Sc2Pt2SnTe (space group I-42d, No. 122) was studied in GGA-PBE, where its total magnetic moment per atom equals 0.0 μB per atom.